DFT results

crystal & space group & case & method & remark & result \\
\hline
cubic Pb$_{2}$ScBiO$_{6}$ (lead scandium bismuth oxide) & Fm$\bar{3}$m & at the lattice parameters of Ba$_{2}$ScBiO$_{6}$ & HSE06 & - & mean distance to the nearest neighbour 2.257 Å; mean distance from the Pb site to its 12 nearest neighbours 2.958 Å \\
MoS$_{2}$Se$_{2}$Ta & - & isolated sheet, uniaxial Δa/a$_{0}$ = +4% at fixed transverse dimensions, with a the shortest lattice vector & PBEsol & - & density of states within about 0.2 eV of the Fermi level 0.511 states/eV per atom; energy relative to the unstrained cell 17.01 meV/atom; uniaxial stress, positive in tension 4.179 N/m \\
L12 Pd$_{3}$Sn & Pm$\bar{3}$m & +3% (111) biaxial strain & PET-OMAD-S (machine-learned potential) & - & energy relative to the unstrained cell 20.78 meV/atom; mean in-plane stress, positive in tension 6.496 GPa \\
C4Cl6 & C2/m & - & rVV10 & - & volume 24 Å³ per atom \\
tetragonal Ca$_{4}$Ti$_{3}$O$_{10}$ (calcium titanium oxide) & I4/mmm & - & LDA+U & - & calculated band gap 2.1 eV \\
CsCl-type InPd & - & (110) biaxial strain, ε$_{∥}$ = +3.6%, ε$_{⊥}$ = 0 & r2SCAN & - & mean distance to the nearest neighbour 2.868 Å; shortest distance from In to its first shell of neighbours 2.868 Å; longest distance from In to its first shell of neighbours 2.935 Å \\
hexagonal CaCdHP & P6$_{3}$mc & (0001) biaxial strain, ε$_{∥}$ = +2%, ε$_{⊥}$ = 0 & PET-OMat-S (machine-learned potential) & - & energy relative to the unstrained cell 6.167 meV/atom; mean in-plane stress, positive in tension 2.448 GPa \\
tetragonal NbCr$_{6}$Mo intermetallic & P4/mmm & +1.12% shear deformation between [100] and [001] & r2SCAN & - & density of states within about 0.2 eV of the Fermi level 0.503 states/eV per atom; energy relative to the unstrained cell 0.461 meV/atom; shear stress 1.009 GPa \\
CsCl-type AlIr & - & - & WC & doubtful: the average over energy may be far from the value at the Fermi level itself, and can even change the other way & density of states within about 0.2 eV of the Fermi level 0.330 states/eV per atom \\
monoclinic LiCdI$_{3}$ (lithium cadmium iodide) & C2/m & - & rev-vdW-DF2 & - & calculated smallest direct gap 2.308 eV \\
anti-ThCr2Si2-type BiGd$_{2}$O$_{2}$ & - & - & rev-vdW-DF2+U & - & density of states within about 0.2 eV of the Fermi level 0.127 states/eV per atom; spin polarisation near the Fermi level -0.90 %; largest spin moment on one atom 6.850 μB \\
orthorhombic TiRuSi (titanium ruthenium silicide) & Pnma & under uniaxial strain of +2% in the [010] direction & PBEsol & - & energy relative to the unstrained cell 1.982 meV/atom; uniaxial stress, positive in tension 2.309 GPa \\
monoclinic C$_{4}$S$_{6}$ & P2$_{1}$/c & -1% (010) biaxial strain & DD-RSH-CAM & - & calculated smallest direct gap 3.302 eV \\
rhombohedral S$_{7}$SeSn$_{3}$Ti & R3m & under uniaxial strain of -2% in the [0001] direction & PET-MAD-S 1.6 (machine-learned potential) & - & volume 23 Å³ per atom \\
triclinic C$_{16}$H$_{11}$N$_{3}$ & P$\bar{1}$ & at 3 gigapascals & rVV10 & - & calculated band gap 1.5 eV \\
tetragonal Zr$_{4}$CuAl intermetallic & P4/mmm & - & optB88-vdW & - & density of states within about 0.2 eV of the Fermi level 0.819 states/eV per atom \\
HgIn4P4S & R3m & - & PET-OMat-S (machine-learned potential) & - & formation energy -0.2 eV per atom \\
orthorhombic CoPdNi intermetallic & Imm2 & - & PBEsol & - & magnetic moment 0.9 μB per atom \\
tetragonal AlAsPTl & I4$_{1}$md & - & PBEsol & - & volume 20 Å³ per atom \\
CrCuPd6 & P4/mmm & - & PBEsol & not the ground state & transverse speed of sound in a polycrystal 2.439 km/s; elastic Debye temperature 338.8 K \\
Zr2Co3NiSi4 & C222 & - & PET-OMat-S (machine-learned potential) & - & formation energy -0.8 eV per atom \\
monoclinic Ga$_{2}$SSe$_{2}$ & C2/m & at the lattice parameters of Sc$_{2}$SSe$_{2}$ & PBEsol & doubtful & hole mass (harmonic mean over directions) 0.555 m_e \\
orthorhombic Mn$_{3}$Ga$_{4}$ intermetallic & Immm & - & PBEsol & - & density of states within about 0.2 eV of the Fermi level 0.697 states/eV per atom; spin polarisation near the Fermi level -26.23 %; largest spin moment on one atom 2.859 μB \\
tetragonal Hf$_{4}$NiSb (hafnium nickel antimonide) & P4/mcc & - & r2SCAN & - & calculated band gap 0.0 eV \\